[LDA] W2Se3Te [P3m1], neutral W vacancy (site 3 of 4), 36-atom cell (remark: doubtful): total magnetization of the cell = 0.000 μB
[r2SCAN] tetragonal NiPtW₆ [P4/mmm], iron at the nickel position, 1-in-4 replacement (remark: doubtful): total magnetization of the cell = 2.778 μB
[PBEsol] orthorhombic VRb₂As₂ [Ibam], niobium at the vanadium position, 1-in-6 replacement (remark: doubtful: it relaxed to a cell whose proportions differ from the given one's by over 8%): total magnetization of the cell = 6.003 μB, maximum local spin moment = 1.275 μB
[GAM] monoclinic Ga₄CdO₇ [C2/c], mercury at the gallium position (site 2 of 2), 1-in-8 replacement: total magnetization of the cell = 1 μB, maximum local spin moment = 0.410 μB
[r2SCAN+D3(BJ)-ATM] orthorhombic calcium zirconate, gold at the zirconium position, 1-in-8 replacement: total magnetization of the cell = 1 μB, maximum local spin moment = 0.395 μB
[r2SCAN+rVV10] eulytite (bismuth orthosilicate), nickel at the bismuth position, 1-in-8 replacement (remark: doubtful: the run may have ended in a false, metastable or unconverged electronic or spin state): total magnetization of the cell = 3 μB
[PBEsol] monoclinic Y₂Mg₃Si₃N₈ [Pm], aluminum at the silicon position (site 2 of 2), 1-in-6 replacement: total magnetization of the cell = 0.998 μB, maximum local spin moment = 0.274 μB
[r2SCAN+rVV10] monoclinic VNi₂PO₇ [Cm], neutral missing oxygen atom (site 1 of 5), 33-site supercell: total magnetization of the cell = 12 μB, maximum local spin moment = 1.680 μB
[r2SCAN] monoclinic SnZnMgO₄ [Cm], neutral missing magnesium atom (6-fold site), 28-site supercell: total magnetization of the cell = 2 μB, maximum local spin moment = 0.849 μB
[PBEsol+SOC] K2HN3C3O3 [Cmcm], neutral H interstitial, 24-atom cell: total magnetization of the cell = 1 μB, maximum local spin moment = 0.269 μB, largest single-atom μ_orb (magnitude) = 0.000 μB
[PBEsol] CuAlTe2 [I-42d], Hf substituting for Al, 25% Hf: total magnetization of the cell = 0.932 μB, maximum local spin moment = 0.437 μB
[PBEsol+SOC] orthorhombic PdBaCl₄ [Pbcn], silver at the palladium position, 1-in-4 replacement: total magnetization of the cell = 1.005 μB, maximum local spin moment = 0.333 μB, largest single-atom μ_orb (magnitude) = 0.080 μB